| crystal | case | theory | remark | result |
|---|---|---|---|---|
| interstitial H in amorphous InGaZnO4 of low density (5.53 g/cm³) | charge +1, as a hydroxyl whose O is bonded to In at 2.13 Å, In at 2.13 Å, with the next O 2.37 Å from H | r2SCAN | a learned potential made the glass; this method's wavenumbers just missed their lab check | harmonic O-H stretch wavenumber 3642 cm-1; O-H bond length 0.972 Å; Bader charge of H 0.60 e |
| Si(100)(2×1)-H, one H atop each dimer atom | etch step (*Si)2(*SiH)SiF + HF(g) + HF(g) → (*Si)2SiF2 + *SiH2 + HF(g) (HF breaking the Si-Si dimer bond, with a second HF as the proton's relay), 1.18 nm² slab cell | RPBE//r²SCAN+rVV10 | r2SCAN+rVV10 missed its lab check on barriers; other bonds change too | reverse barrier (from the adsorbed products) 0.50 eV |
| β-silicon nitride | antisite Si on the N sublattice complexed with a N monovacancy, ground-state structure at each charge state q | HSE06 | not checked against measurements | relaxation volume (charge 0) 11.6 Å³; slope of the formation energy with tensile biaxial strain in the (001) plane (charge 0) -257 meV/%; slope of the formation energy with tensile strain under uniaxial stress along [100] (charge 0, minimum over orientations) -352 meV/%; slope of the formation energy with tensile strain under uniaxial stress along [100] (charge 0, maximum over orientations) 88 meV/% |
| aqueous oxidation of the Si-C bond of Si(OH)3-CH2SiH3 (a cluster model of SiC or SiCO) by H2O2 | stepwise oxidation mechanism, 3 additional explicit waters, etchant concentration 1 mol/L | ωB97M-V/C-PCM//B3LYP-D4 | this method missed its lab check | Gibbs energy of the reactant complex relative to the separated reactants (25 °C) 15.3 kJ/mol; Gibbs energy of the intermediate relative to the separated reactants (adduct, 25 °C) 102.0 kJ/mol; Gibbs energy of the second transition state relative to the separated reactants (C-O forms, Si-C breaks, O-O breaks and H transfer, 25 °C) 166.0 kJ/mol; Gibbs energy of the product complex relative to the separated reactants (25 °C) -301.4 kJ/mol |
| a-In-Ga-O (cation ratio In:Ga = 1:1) | O atom (neighbours Ga at 1.93 Å (which has 4 O), In at 2.08 Å (5 O), In at 2.22 Å (6 O), In at 2.32 Å (6 O); 2.05 Å from the defect) at an O vacancy (charge +2; the missing O was bonded to 4 In; nearest metals In at 2.1 Å, In at 2.2 Å, In at 2.5 Å, In at 2.7 Å and Ga at 3.7 Å), broadened by 1 eV, energy scale aligned to the experimental peak of ZnO | LAK with a full core hole on r²SCAN geometries | not checked against measurements; a learned potential made the glass | peak cross-section of the O K-edge absorption (1st of 3 peaks) 1.28 Mb; peak cross-section of the O K-edge absorption (2nd of 3 peaks) 0.77 Mb; peak cross-section of the O K-edge absorption (3rd of 3 peaks) 0.39 Mb |
| bare W(110) | tetrakis(dimethylamido)hafnium adsorbed on a full inhibitor layer of N,N-dimethylaniline (bound by PhNMe2 → C8H10N* + ½ H2; 2.0 per nm²), 1.48 nm² cell | transition-state theory on rev-vdW-DF2//r²SCAN+rVV10 | not checked against measurements; with estimated vibrations | Arrhenius activation energy of molecular desorption (250 °C) 0.65 eV; log10 of the rate constant of molecular desorption in s⁻¹ (150 °C) 11.3; log10 of the rate constant of molecular desorption in s⁻¹ (250 °C) 12.8 |
| amorphous In-Ga-Zn-O (In:Ga:Zn = 1:1:2) | H atom (neighbours Zn at 1.69 Å (which has 3 O), Zn at 1.75 Å (4 O); nearest O at 2.53 and 2.77 Å) at an O vacancy holding two H (charge +1; as two H on metals; the missing O was bonded to 1 In and 3 Zn; nearest metals Zn at 1.8 Å, Zn at 2.1 Å, In at 2.1 Å, Zn at 2.6 Å and Zn at 3.5 Å) | r2SCAN | a learned potential made the glass; this form is never the stable one in HSE06 | net s spin on the atom (in its PAW sphere) 0.094 electrons |
| tBuOH adsorbed on amorphous SiO2 with 4.1 OH per nm² | molecularly adsorbed at 0.69 per nm² | r²SCAN+rVV10 | one small patch, and a learned potential made the glass; the surface is metastable, as it has a lower form | deformation energy of the surface 0.24 eV; deformation energy of the adsorbate 0.03 eV; interaction energy of the deformed adsorbate and surface -1.43 eV; nonlocal dispersion term of the adsorption energy -0.32 eV |